Calculated properties

Formula	Case	Functional	Remark	Result
SiO2 on Si(111) (model 2)	Si atom (bonded to 3 O at 1.61 to 1.63 Å and 1 Si at 2.34 Å; 4.0 Å from the defect's centre; 0.6 Å into the amorphous SiO2 from the interface) at a Si dangling bond (backed by three O) (charge 0; spin moment 1 μB; 1.2 Å into the amorphous SiO2 from the interface) in a stack	PBEsol ΔSCF on HSE06 geometries	atoms' shifts narrowly missed their lab check; one small model of the interface; the mean of any spin-split line; the frozen core made Si's shifts 12% too large in test molecules; includes this model's interface dipole	Si 2p core-level binding-energy shift ΔEB from the average peak position inside the pristine silicon 2.35 eV
nitrided SiO2 on the polar faces of 4H-SiC	Si atom (bonded to 1 H at 1.46 Å, 2 O at 1.61 to 1.66 Å and 1 N at 1.73 Å; bonded to the added H; 1.8 Å into the amorphous SiO2 from the interface at the Si face (0001) of 4H-SiC) at an O vacancy with added 2 H (charge +2; 1.3 Å into the amorphous SiO2 from the interface at the Si face (0001) of 4H-SiC) in a stack	PBEsol ΔSCF on HSE06 geometries	atoms' shifts narrowly missed their lab check; one small model of the interface; the frozen core made Si's shifts 12% too large in test molecules; includes this model's interface dipole	ΔEB(Si 2p) relative to the mean EB inside the 4H-SiC without the defect 1.73 eV; Si 2p binding energy shift due to initial-state effects, relative to the line averaged over the 4H-SiC interior before the defect is introduced 0.79 eV; Si 2p binding energy shift due to final-state effects, relative to the average inside the 4H-SiC with the defect absent 0.94 eV